DFT results

non-crystalline HfF4, ligand transfer F* + B(CH3)3 → CH3* + BF(CH3)2, which hands CH3 to a top Hf atom (originally bonded to 6 F), 1.39 nm² surface cell; r²SCAN+rVV10 (remark: one site of one small amorphous model); Bader charge of the reacting F atom at the transition state: -0.84 e; Bader charge of the reacting Hf atom at the transition state: 2.77 e; Bader charge of the reacting B atom at the transition state: 2.14 e; Bader charge of the reacting C atom at the transition state: -0.52 e